Simulation summary

C dangling bond (backed by three C, a C on a Si site of the top layer) with added CH3 near the interface of SiO2 on the polar faces of 4H-SiC (model 4), 1.1 Å into the 4H-SiC from interface 1, the Si face, (0001), of 4H-SiC against SiO2 / HISS (remark: one site in one model; the site was built around H, so may be tight; a lower structure may be missing; its depth differs with its charge; not checked against measurements) / passivation reaction energy (negative if exothermic) exchanging atoms with graphite and H2 molecules (Fermi level at mid-gap of 4H-SiC) -1.80 eV / defect passivation reaction energy from CH₄ evolving 1/2 H₂, exothermic negative, EF at midgap of 4H-SiC -0.35 eV